Computed values

crystal; symmetry; system; theory; remark; result
HfNi6Sn; P4/mmm; -; GGA-PBEsol; doubtful: the average over energy may be far from the value at the Fermi level itself, and can even change the other way; D(E) averaged from about 0.4 eV below to about 0.4 eV above E_F 0.569 states/eV per atom
cubic VMoMn₄; F-43m; neutral vanadium on the molybdenum site, 24-atom host supercell; GGA-PBEsol; -; D(E) averaged from about 0.4 eV below to about 0.4 eV above E_F 1.444 states/eV per atom
trigonal TiSnTaSe₆; P3m1; arsenic substitutional on selenium (site 6 of 6), 1 out of 24; HSE06+D3(BJ); -; D(E) averaged from about 0.4 eV below to about 0.4 eV above E_F 0.211 states/eV per atom
tetragonal Ba₄Sc₃O₁₀; I4/mmm; neutral oxygen vacancy (site 2 of 4), 34-atom host supercell; r²SCAN; -; D(E) averaged from about 0.4 eV below to about 0.4 eV above E_F 0.848 states/eV per atom
Nb4W2C5; C2; V substituting for W, 25% V; HISS; -; D(E) averaged from about 0.4 eV below to about 0.4 eV above E_F 0.300 states/eV per atom
trigonal Ti₃Fe₈Pt; P3m1; neutral titanium on the iron site (site 2 of 4), 36-atom host supercell; r²SCAN; doubtful; "D(E) averaged from about 0.4 eV below to about 0.4 eV above E_F 0.769 states/eV per atom; spin polarization ratio near the Fermi energy -33.00 %; net spin magnetization integrated over the cell 43.44 μB; maximum local spin moment 2.631 μB"
Ti₂ZnN MAX phase; -; silicon substitutional on zinc, doped with 12.5% silicon; r²SCAN; -; D(E) averaged from about 0.4 eV below to about 0.4 eV above E_F 0.449 states/eV per atom
VNi2Si3; P-4m2; Mo substituting for V, 1 in 4; HSE; -; D(E) averaged from about 0.4 eV below to about 0.4 eV above E_F 0.400 states/eV per atom
cubic SrMgRh₄; F-43m; neutral strontium vacancy, 24-atom host supercell; mBEEF; -; D(E) averaged from about 0.4 eV below to about 0.4 eV above E_F 0.984 states/eV per atom
La5Ru2Zn; Fmmm; -; MS-PBEl; -; D(E) averaged from about 0.4 eV below to about 0.4 eV above E_F 0.922 states/eV per atom
CoNi7Ge4; Pm; neutral Ni vacancy (site 5 of 7), 24-atom cell; LDA; -; D(E) averaged from about 0.4 eV below to about 0.4 eV above E_F 0.502 states/eV per atom
tetragonal MnFeCo₂; P4/mmm; ruthenium substitutional on iron, 1 out of 8; r²SCAN; -; "D(E) averaged from about 0.4 eV below to about 0.4 eV above E_F 0.498 states/eV per atom; spin polarization ratio near the Fermi energy 26.92 %; maximum local spin moment 3.263 μB"